V₄Re (space group I4/m) by DFT-r2SCAN -> average vacancy-set energy 3.43 eV
CaRuGe (space group P4/nmm) by DFT-r2SCAN -> average vacancy-set energy 2.16 eV
Ni₂Ga₃ (space group P3̄m1) by DFT-r2SCAN -> average vacancy-set energy 1.29 eV
La₃ThNb₈Al₁₆ (space group I4/mmm) by DFT-r2SCAN -> average vacancy-set energy 1.91 eV
Nb₂CoAl₃ (space group Cmcm) by DFT-r2SCAN -> average vacancy-set energy 2.51 eV
Zr₄Mn₃Fe₂Ni₂Ru (space group Amm2) by DFT-r2SCAN -> average vacancy-set energy 2.24 eV
LuNi (space group Cmcm) by DFT-r2SCAN -> average vacancy-set energy 1.86 eV
YRh₂Si₂ (space group I4/mmm) by DFT-r2SCAN -> average vacancy-set energy 2.11 eV
Zr₂MoMnGe₂ (space group P4̄m2) by DFT-r2SCAN -> average vacancy-set energy 2.36 eV
Re5B6 (space group P63/mmc) by DFT-r2SCAN -> average vacancy-set energy 3.85 eV
Sc4ZrNb3Al6 (space group P6mm) by DFT-r2SCAN -> average vacancy-set energy 2.31 eV
Sr3LaAl8 (space group R3m) by DFT-r2SCAN -> average vacancy-set energy 1.21 eV